Computed values

Crystal & Space group & Case & Method & Remark & Result \\
\hline
decomposition of chemisorbed or physisorbed SiCl4 to surface-bound SiCl3 and Cl on Ni/Si-terminated NiSi(111) & - & - & harmonic transition-state theory on RPBE//rev-vdW-DF2 & - & log10 of the backward rate constant in site⁻¹ s⁻¹ at 300 °C and unit coverages -5.8; log10 of the reactive sticking coefficient at 300 °C -12.9 \\
interstitial H in a stack of monoclinic HfO2(010) between Mo(110) electrodes with 5.6 more O per nm² & - & in monoclinic HfO2, 7.8 Å from the outermost electrode plane at interface 1, 9.4×10¹³ cm⁻² & r2SCAN meta-GGA & one site in one model; only one void was searched; not checked against measurements & E^f at E_F of the metal electrode, vs. H2 molecules 1.34 eV \\
decomposition of chemisorbed or physisorbed SiCl3I to surface-bound SiCl2I and Cl on Co/Si-terminated CoSi(100) & - & - & r²SCAN+rVV10//rev-vdW-DF2 & the same calculation in rev-vdW-DF2 missed its lab check; DFT didn't follow the whole path; the slab's lower magnetic state isn't used & reaction barrier measured from the adsorbed reactant 0.25 eV; TS energy vs. gas-phase reactant -0.90 eV \\
gas-phase dissociation GaMe2(NMe3) → GaMe2 + NMe3 & - & - & PBE0-D3(BJ)//ωB97X-D3(BJ) & not checked against measurements & bond dissociation energy at 0 K 0.71 eV \\
the gas-phase dissociative ionization e⁻ + BH(OMe)2 → BH(OMe)⁺ + OCH3 + 2 e⁻ & - & - & PBE0-D3(BJ)//ωB97X-D3(BJ) & not checked against measurements & thermochemical threshold at 0 K 12.05 eV \\
bare (110) face of RuAl & - & surface Ru atom (bonded to 6 Al and 4 Ru, and to Cl of the adsorbate; level with the adsorbate-free surface's top heavy atom; one of 2 alike) beside reacted NbCl5 (split into Cl3Nb (on Al and Ru) and 2 × Cl (on Al and Ru)), 1.00 nm⁻² coverage & r²SCAN ΔSCF on r²SCAN+rVV10 geometries & its lab check passed, but had no case like this; its calibration, in a metal, may not carry over; other products may be lower & Ru 3d5/2 core-level binding energy relative to E_F (calibrated against one experimental peak) 278.66 eV \\
pair of neutral C and Mg atoms in vacuum & - & lowest electronic state found, unrestricted calculation & scalar-relativistic ωB97M-V & unlike r2SCAN's & number of spin-up minus spin-down electrons with the atoms 0.7 Å apart 0.00; number of spin-up minus spin-down electrons with the atoms 1.1 Å apart 0.00 \\
O at the [1-210](10-11) STGB in hcp Ti (tilt axis [1-210], boundary plane (10-11)) & - & one segregated atom for every 0.78 nm² of boundary & RPBE & only its sign in r2SCAN was checked against measurements; the host has moments that may be an artifact & ΔW_sep per solute atom (Rice-Wang), solute at the most stable site of either fracture surface, negative for embrittlement -0.34 eV \\
gaseous SeCl(OtBu) & - & - & PBE0-D3(BJ) & - & electric dipole moment 2.57 D; HOMO eigenvalue -6.51 eV; calculated E_gap (HOMO-LUMO) 4.66 eV; zero-point correction 333.8 kJ/mol; S°_298 403 J/(mol K); wavenumber of the strongest IR-active mode in the harmonic approximation 887 cm^-1 \\
InMe3 adsorbed on bare monoclinic HfO2(-111) & - & adsorbed without dissociation, 0.76/nm² & r²SCAN+rVV10 & - & shortest C_ads–Hf_surf bond distance 2.63 Å; shortest In_ads–O_surf bond distance 2.16 Å; largest change in d(In–C) from the free to the adsorbed molecule 0.141 Å \\
elementary step SiHCl2* + * → SiCl2* + H* on W(110) & - & - & optB88-vdW//rev-vdW-DF2 & the same calculation in rev-vdW-DF2 missed its lab check; further bonds break past the saddle & reaction barrier measured from the adsorbed reactant 0.14 eV \\
Y-substituted polar orthorhombic ZrO2 with Y on 6.25% of cation sites and 1.56% of the O sites vacant to compensate it & - & stress-free, one SQS (Zr30Y2O63), homogeneous switching, polar layers become spacers and spacers become polar & r2SCAN meta-GGA & the same calculation in r2SCAN+rVV10 missed its lab check; real films switch at far lower fields & intrinsic coercive field for forward switching, from the steepest slope of the energy path 7.6 MV/cm; backward intrinsic coercive field (maximum-slope estimate from the switching path) 5.6 MV/cm \\
gas-phase dissociation GeMe2Br2⁺ → GeMe2Br⁺ + Br & - & - & ωB97M-V//ωB97X-D3(BJ) & not checked against measurements & ΔE_diss(0 K) 0.88 eV \\
adlayer of C* on ScSi(010) (Sc/Si termination, c < a < b) & - & surface cell area 1.16 nm² & optB88-vdW//rev-vdW-DF2 & not checked against measurements & E_f per adsorbate at 0.9 nm⁻² (average, referenced to CH4(g) and H2(g)) 2.20 eV \\
quartz (silicon(IV) oxide) & P3_221, trigonal & (P(Si)–H(i)) defect complex, charge +1, spin 1/2, about C1 symmetry, nucleus: O with 1 P at 1.55 Å and 1 Si at 1.69 Å, 1.55 Å from the atom with the most spin & HSE06 hybrid DFT & this charge is never the stable one & isotropic ¹⁷O HFCC -21.2 MHz; anisotropic ¹⁷O hyperfine coupling constant b (A∥ = a + 2b) -20.4 MHz; e²qQ/h for ¹⁷O -6.59 MHz; η_EFG 0.50; spin density integrated over the atom's Voronoi cell 0.106 electrons; integrated s spin density inside the atomic PAW sphere 0.003 electrons \\
diamond (carbon) & - & O(C), charge state +2, free-carrier scattering neglected, defect concentration 1 × 10²⁰ cm⁻³ & PBEsol (partly with r²SCAN force constants) + T-matrix and Boltzmann transport & the same calculation in r2SCAN missed its lab check on dopants that give free carriers; from a small supercell, whose images affect the defect strongly & phonon thermal conductivity at 300 K with mean free paths limited to 20 nm by boundary scattering 68.2 W/mK; phonon thermal conductivity at 300 K with mean free paths limited to 100 nm by boundary scattering 199 W/mK; phonon thermal conductivity at 300 K with mean free paths limited to 1000 nm by boundary scattering 413 W/mK \\
Sn-doped rutile TiO2 (1 Sn replacing Ti in 8 formula units) & - & P1 film, (101) orientation, epitaxially clamped to MoO2, axes of the rutile aristotype & GGA-PBEsol & not checked against measurements; for one orientation of the dopants & lattice parameter along the a axis 4.643 Å; unit cell parameter b 4.846 Å; c-axis length 2.948 Å; V/f.u. 33.15 Å³; largest departure of a unit-cell angle from 90° 1.9 deg \\
amorphous InGaZnO4 (cooled at 3 K/ps) & - & In atom (bonded to 6 O; 3.72 Å from the defect) at interstitial H (charge -1; as H on metal; nearest metals Zn at 1.8 Å, In at 1.9 Å, Zn at 2.5 Å, In at 3.4 Å and Zn at 3.5 Å) & r2SCAN meta-GGA & such values missed their lab check, which had only other elements; a learned potential made the glass; usually not the lowest form at this charge; includes a lasting rearrangement of the glass & ¹¹⁵In nuclear quadrupole coupling constant (C_Q) -166 MHz; quadrupolar asymmetry 0.57 \\
the aqueous conversion of [Ce(NH3)(OH)(H2O)6]²⁺ (distorted square antiprismatic, doublet) to [Ce(NH3)(OH)(H2O)4]²⁺ (octahedral, doublet) & - & balanced by liquid water & r²SCAN-D4/SMD//B3LYP-D4 with no outer waters & not checked against measurements; Ce's f orbital was held fixed, which can move it by several kJ/mol & standard Gibbs energy difference (products − reactants) at 25 °C 7.6 kJ/mol \\
amorphous InGaZnO_x (In/Ga/Zn molar ratio 4/1/1) & - & O atom (bonded to 3 In and 1 Ga; 3.12 Å from the defect) at an O vacancy holding two H (charge +2; as one H on metal and a hydroxyl; the missing O was bonded to 3 In and 1 Ga; nearest metals In at 2.2 Å, In at 2.2 Å, In at 2.3 Å, Ga at 2.4 Å and In at 3.1 Å) & HSE06 on r²SCAN geometries & such values missed their lab check; a learned potential made the glass & NQCC C_Q for ¹⁷O -1.83 MHz \\
amorphous Si28B24N54C8H10 cell representing SiBCN with 8 at.% H & - & reaction Si-C + HF → Si-F + H-C of one molecule with one Si-C bond, for a single 1.82 Å bond selected for its low transition-state energy, attacked Si coordinated by 3 N and 1 C, leaving C by 1 B and 2 Si at 106° and 133° to that bond & r²SCAN on r²SCAN+rVV10 geometries & the same calculation in r2SCAN+rVV10 missed its lab check on reaction energies; the glass is a bond-switching model; other bonds change too; this glass's gap and easiest reactions may be those of defects; the attacked bond doesn't fully break; counted from a lower form of the glass & Δ_rE relative to the infinitely separated molecule and glass, negative if exoergic -1.41 eV \\
the gas-phase dissociation GeMe(vinyl) → GeMe + C2H3 & - & - & CCSD(T)//ωB97X-D3(BJ) & not checked against measurements & bond dissociation energy at 0 K 3.21 eV \\
amorphous InGaZnO_x (In/Ga/Zn molar ratio 2/1/1) & - & O atom (bonded to 2 In, 1 Ga and 1 Zn; 3.39 Å from the defect) at interstitial H (charge -1; as H on metal; nearest metals Zn at 1.6 Å, In at 1.8 Å, In at 3.2 Å, In at 3.4 Å and Ga at 3.5 Å) & r2SCAN meta-GGA & not checked against measurements; a learned potential made the glass; usually not the lowest form at this charge; includes a lasting rearrangement of the glass; without the cell's charged background, about 0.2 eV higher per unit of positive charge; with the core hole its sign may differ & initial-state O 1s core-level binding energy shift relative to the O average in the defect-free film -0.06 eV; ΔE_B(O 1s, initial state) with respect to the same site in the defect-free cell -0.09 eV \\
amorphous GaZnO_x (Ga/Zn = 5/1) & - & Ga atom (with a share of the trapped electrons; neighbours O at 1.90, 1.92 and 1.99 Å; nearest metal Ga at 2.48 Å; 3.2 Å from the defect) at interstitial H (charge -1; as a hydroxyl; nearest metals Ga at 2.6 Å, Zn at 2.7 Å, Ga at 3.1 Å, Ga at 3.2 Å and Ga at 3.3 Å) & r2SCAN meta-GGA & such values missed their lab check; a learned potential made the glass; metals trap two of the electrons, and in HSE06 such forms are almost never as stable as charge +1; includes a lasting rearrangement of the glass & ⁷¹Ga C_Q -32.3 MHz; quadrupolar asymmetry 0.50 \\
N on O's site in amorphous In-Ga-Zn oxide (In:Ga:Zn = 3:1:1) & - & at an O site originally bonded to Zn at 1.91 Å, In at 2.02 Å, In at 2.03 Å, Fermi level at the conduction band minimum, against ½N2 and ½O2 & r2SCAN meta-GGA & a learned potential made the glass; not checked against measurements, and a related check on crystals missed; one site in one model & E^f (q = +1) 5.02 eV; E^f (q = -1) 4.46 eV \\
the gas-phase reaction SiMe4 + H2S → SiMe3(SH) + CH4 & - & - & PBE0-D3(BJ) & not checked against measurements & 298 K reaction enthalpy -68.6 kJ/mol; entropy of reaction, ΔS_rxn (T = 298 K, P = 1 bar) 9 J/(mol K) \\
(111) surface of iridium with 25% of its fcc hollows occupied by oxygen in a 2×2 superstructure & - & O atom (bonded to H, and to Ir of the surface) of intact adsorbed OH, 0.98 nm⁻² coverage & PBEsol ΔSCF on r²SCAN+rVV10 geometries & not checked against measurements & O 1s binding energy shift relative to O bonded to 2 H in gas-phase H2O, with the work function of the adsorbate-free surface added -4.51 eV \\
AuAl2 & Fm-3m & C trapped at a vacancy of Al & RPBE on rescaled r²SCAN geometries & not checked against measurements & common logarithm of the vacancy content per matrix atom that puts half of the C in C–vacancy complexes at 100 °C -16.7; common logarithm of the vacancy content per matrix atom that puts half of the C in C–vacancy complexes at 400 °C -9.7; common logarithm of the vacancy content per matrix atom that puts half of the C in C–vacancy complexes at 800 °C -6.5 \\
elemental ruthenium & P6_3/mmc, hexagonal & Pd substituting for Ru at the (10-11) coherent twin boundary & PBEsol on r²SCAN geometries & not checked against measurements & segregation energy at the smaller site in the fault plane (negative = bound) -0.061 eV; ΔE_seg (most favorable site near the fault, negative = segregation favored) -0.082 eV \\
Si(OEt)4 adsorbed on 4H-SiC(0001), with one OH on each top Si atom & - & coverage 0.56 per nm², intact & r²SCAN+rVV10 in VASP & not checked against measurements; an idealized termination & energy of adsorption, negative when adsorption is favorable -0.97 eV \\
aqueous cleavage of the Si-F bond of Si(OSiH3)2(OH)-F (a cluster model of fluorinated SiO2) by acid hydrolysis with H3O⁺ & - & associative pathway, 3 additional explicit waters, etchant concentration 1 mol/L & PBE0-D3(BJ)/SMD//B3LYP-D4 & this method missed its lab check; probably too high, as the hydronium must stay beside the bond & ΔG‡(25 °C, largest rise from reactants or any earlier minimum) 94.7 kJ/mol; log10(k_Eyring/s⁻¹) per bond at 25 °C with 1 mol/L etchant -3.8 \\
pair of neutral Al and Bi atoms in vacuum & - & state: lowest found, ratio: interaction energy / unscreened nuclear repulsion energy & scalar-relativistic r²SCAN & not checked against measurements; lacks spin-orbit coupling, which matters here & Coulomb screening factor for atoms 1 Å apart 0.00880; Coulomb screening factor for atoms 1.1 Å apart 0.00627; Coulomb screening factor for atoms 1.2 Å apart 0.00452; Coulomb screening factor for atoms 1.3 Å apart 0.00327; Coulomb screening factor for atoms 1.4 Å apart 0.00236; Coulomb screening factor for atoms 1.5 Å apart 0.00168 \\